DFT results

1. Al–O glass (40 at.% Al and 60 at.% O), Ca_i, mean over sites: HSE06 (remark: this method failed its lab check; a learned potential made the glass; only 1 of 6 sites gave a value) Hubbard correlation energy U_eff of the center with charge +1 0.11 eV